Formula	Method	Remark	Adsorption energy from the free atom (negative if bound) [eV]
single Cu atom adsorbed on Co(0001)	RPBE	the same calculation in r2SCAN+rVV10 missed its lab check on metal adatoms	-2.517
single ruthenium adatom on the (100) surface of copper whose outermost layer is 25 at.% ruthenium	r2SCAN+rVV10	this method missed its lab check on metal adatoms; the slab's magnetism may be an artefact; the added element's arrangement is assumed	-4.720
single Cu atom adsorbed on Au(111)	RPBE	the same calculation in r2SCAN+rVV10 missed its lab check on metal adatoms	-2.183
single Pt atom adsorbed on Ag(111)	RPBE	the same calculation in r2SCAN+rVV10 missed its lab check on metal adatoms	-3.191
single Pt atom adsorbed on Rh(100)	GGA-PBEsol	the same calculation in r2SCAN+rVV10 missed its lab check on metal adatoms	-5.965
single F atom adsorbed on Ir(111)	RPBE	not checked against measurements	-3.165
single Ir atom adsorbed on Ru(0001)	RPBE	the same calculation in r2SCAN+rVV10 missed its lab check on metal adatoms	-5.426
adsorbed Co monomer on Si(100)-(2×1) with one H at each end of every surface dimer	rev-vdW-DF2	the same calculation in r2SCAN+rVV10 missed its lab check on metal adatoms; it lies within the top layers, so is no ordinary adatom	-3.906
single Ru adatom on Mo(110) with 0.25 ML Pt substituted into the top layer	RPBE	the same calculation in r2SCAN+rVV10 missed its lab check on metal adatoms; the added element's arrangement is assumed	-5.623
single Mo atom adsorbed on Al(110)	r2SCAN+rVV10	this method missed its lab check on metal adatoms; the adatom is metastable, as it's lower once it enters or rearranges the surface	-4.307
graphene-supported single Ni adatom	r2SCAN+rVV10	this method missed its lab check on metal adatoms	-1.187
a single Co adatom on bare θ-TaN(0001), ending in Ta	r2SCAN+rVV10	this method missed its lab check on metal adatoms; the program warned about an electronic state; functionals disagree on its spin; the slab's magnetism may be an artefact	-4.790
single Cu atom adsorbed on Zr(0001)	GGA-PBEsol	the same calculation in r2SCAN+rVV10 missed its lab check on metal adatoms	-3.830
lone Rh adatom on otherwise adsorbate-free α-Al2O3(0001)	rev-vdW-DF2	the same calculation in r2SCAN+rVV10 missed its lab check on metal adatoms	-2.299
single Ta atom adsorbed on clean TiN(100)	RPBE	the same calculation in r2SCAN+rVV10 missed its lab check on metal adatoms; the program warned about an electronic state	-3.415
a single Ru adatom on bare NiAl(110)	RPBE	the same calculation in r2SCAN+rVV10 missed its lab check on metal adatoms	-3.900